crystal & space group & case & functional & result \\
\hline
Sc$_2$WMn$_6$ & #141 & double counting: fixed, bands: r2scan, kelvin: 600 & r²SCAN+DMFT at 600 K with a fixed double counting, paramagnetic & gap in the paramagnetic DMFT spectral function 0.0 eV; largest DMFT instantaneous on-site magnetic moment (z component) 2.42 μB \\
TiMnFeAl & F-43m & double counting: fixed, bands: pbesol, kelvin: 600 & PBEsol+DMFT at 600 K with a fixed double counting, paramagnetic & gap in the paramagnetic DMFT spectral function 0.0 eV; maximum single-axis long-lived local moment of the paramagnetic phase from DMFT 2.07 μB; largest DMFT instantaneous on-site magnetic moment (z component) 2.66 μB \\